Computed values

Task: estimate the DFT-HSE06 result for an O vacancy with 2 N in place of 2 O beside it near the interface of orthorhombic Hf0.5Zr0.5O2(100) on amorphous Al2O3 (0.0 Å into the amorphous Al2O3 from interface 1) (remark: one site in one model; a metastable level; involves a charge at which two N have bonded as N2 or its anion; the defect moves or rebonds away from this site; a nearby site is lower; a lower state of another sort isn't counted; includes a wider rearrangement of the stack; its depth differs with its charge; this method missed its lab check).
Answer: transition level above valence band of orthorhombic Hf0.5Zr0.5O2 (+6/+5) 2.65 eV